Simulation summary

Compound	Symmetry	System	Method	Remark	Specific surface energy [J m⁻²]
FeRhS4(010) surface	P21/c	t_film = 11.0 Å	r2SCAN+rVV10	doubtful: it includes the strain energy of another functional's geometry	0.79
Zn3S2Te	P63mc	(10-10) surface, 6.8 Å film	optPBE-vdW	doubtful: it includes the strain energy of another functional's geometry	0.61